Simulation summary

Compound, Case, Functional, Remark, "Energy to release H to an interstitial site 4.7 Å into amorphous InGaZnO4, Fermi level at the VBM of amorphous InGaZnO4 [eV]", "Binding energy versus interstitial H 4.7 Å into amorphous InGaZnO4, positive if bound, EF at the center of the a-InGaZnO4 band gap [eV]"
N on O's site with added H near the interface of amorphous Al2O3 on amorphous InGaZnO4, 6.5 Å into the amorphous InGaZnO4 from interface 1, r²SCAN, one site in one model; includes a wider rearrangement of the stack; an unsure charge correction; its depth differs with its charge; the passivant doesn't stay bonded at the defect; not checked against measurements, -0.95, -0.95